formula	space group	case	experimental value	theory	remark	result
BeAg2GeTe3Se	No. 1	fixed BeAg2SnTe3Se cell	-	r2SCAN	-	frequency of the lowest Γ-point optical mode (negative values denote imaginary frequencies) 33.22 cm-1
Sr5CaO6	No. 12	-	-	r2SCAN	-	frequency of the lowest Γ-point optical mode (negative values denote imaginary frequencies) 112.7 cm-1; ε_∞ (isotropic average) 3.524; orientationally averaged refractive index in the long-wavelength limit 1.877
Cr2GaC	R3m	-	-	r2SCAN	-	frequency of the lowest Γ-point optical mode (negative values denote imaginary frequencies) 125.9 cm-1
WNi6Zn	No. 123	-	-	PBEsol	-	frequency of the lowest Γ-point optical mode (negative values denote imaginary frequencies) 136.5 cm-1
ordered Zn0.5Cd0.25Hg0.25S0.75Se0.25	No. 6	-	-	Stillinger-Weber (force field)	-	frequency of the lowest Γ-point optical mode (negative values denote imaginary frequencies) 65.40 cm-1
ordered ZnSe0.5Te0.5	No. 156	pressure: 2 GPa	-	Stillinger-Weber (force field)	-	frequency of the lowest Γ-point optical mode (negative values denote imaginary frequencies) 31.00 cm-1
ordered In0.5Ga0.5As0.5P0.5	No. 115	-	-	HISS	-	frequency of the lowest Γ-point optical mode (negative values denote imaginary frequencies) 58.88 cm-1
BaAg2Se2	No. 164	-	-	HSE06	-	frequency of the lowest Γ-point optical mode (negative values denote imaginary frequencies) 44.00 cm-1
delafossite YCuO2	No. 166	-	-	r2SCAN+D3(BJ)-ATM	-	frequency of the lowest Γ-point optical mode (negative values denote imaginary frequencies) 126.7 cm-1; ε_∞ (isotropic average) 4.647; orientationally averaged refractive index in the long-wavelength limit 2.156; optical birefringence (extraordinary minus ordinary) -0.159
Sc2In2YN5	R3m	-	-	PET-OMAD-S+D3(BJ) (machine-learned potential)	-	frequency of the lowest Γ-point optical mode (negative values denote imaginary frequencies) 87.58 cm-1; κ_l,avg (300 K) 10.73 W m-1 K-1; phonon thermal conductivity perpendicular to the c-axis at 300 K 11.71 W m-1 K-1; κ_L,c(300 K) 8.760 W m-1 K-1; mean κ_lat of the monoisotopic crystal at T = 300 K 10.73 W m-1 K-1
CsSnCl2Br	No. 8	-	-	HSE06	-	frequency of the lowest Γ-point optical mode (negative values denote imaginary frequencies) 31.10 cm-1
Co3Sn2Ge2	No. 71	-	-	PBEsol	-	frequency of the lowest Γ-point optical mode (negative values denote imaginary frequencies) -76.49 cm-1
Mn2CoPt9	P-3m1	-	-	r2SCAN	not the ground state	frequency of the lowest Γ-point optical mode (negative values denote imaginary frequencies) 73.07 cm-1
Lu2ZrRh	No. 123	fixed Hf2ZrRh cell	-	PET-OMat-S (machine-learned potential)	-	frequency of the lowest Γ-point optical mode (negative values denote imaginary frequencies) 80.46 cm-1
barium metatantalate (BaTa2O6)	No. 162	biaxial ε_∥ = -0.8%, (0001) plane	-	PBEsol	-	frequency of the lowest Γ-point optical mode (negative values denote imaginary frequencies) 33.56 cm-1; κ_l,avg (300 K) 3.298 W m-1 K-1; phonon thermal conductivity perpendicular to the c-axis at 300 K 3.968 W m-1 K-1; κ_L,c(300 K) 1.958 W m-1 K-1; mean κ_lat of the monoisotopic crystal at T = 300 K 3.301 W m-1 K-1
ordered ZnS0.4Se0.4Te0.2	No. 160	-	-	r2SCAN+D3(BJ)	-	frequency of the lowest Γ-point optical mode (negative values denote imaginary frequencies) 35.67 cm-1
ZrSn3Se8	P2/m	-	-	rVV10	-	frequency of the lowest Γ-point optical mode (negative values denote imaginary frequencies) 22.10 cm-1
ordered SrAgP0.5As0.5	No. 187	pressure: 1 GPa	-	PBEsol	-	frequency of the lowest Γ-point optical mode (negative values denote imaginary frequencies) 59.37 cm-1
CsVOBrCl3	P1	+2% biaxial strain in the (100) plane, other dimensions held	-	r2SCAN	-	frequency of the lowest Γ-point optical mode (negative values denote imaginary frequencies) 39.23 cm-1
hexagonal tantalum diboride	-	biaxial ε_∥ = +2.4%, (10-10) plane	-	r2SCAN	-	frequency of the lowest Γ-point optical mode (negative values denote imaginary frequencies) 341.5 cm-1
SrAg2S2	No. 139	-	-	SevenNet-0 (machine-learned potential)	-	frequency of the lowest Γ-point optical mode (negative values denote imaginary frequencies) 37.14 cm-1
Cu2CdSiSe2Te2	No. 42	-	-	r2SCAN	-	frequency of the lowest Γ-point optical mode (negative values denote imaginary frequencies) 43.30 cm-1
titanium(II) oxide (TiO)	No. 189	under biaxial strain of -2.4% in the (10-10) plane, other dimensions fixed	-	GFN1-xTB (tight binding)	-	frequency of the lowest Γ-point optical mode (negative values denote imaginary frequencies) 197.2 cm-1
K2NiF4-type calcium orthosilicate	No. 139	biaxial ε_∥ = -1%, (100) plane	unstrained Ca2SiO4 (larnite): refractive index = 1.715 (at 589 nm, single tabulated value)	r2SCAN	-	frequency of the lowest Γ-point optical mode (negative values denote imaginary frequencies) 206.0 cm-1; ε_∞ (isotropic average) 3.500; orientationally averaged refractive index in the long-wavelength limit 1.871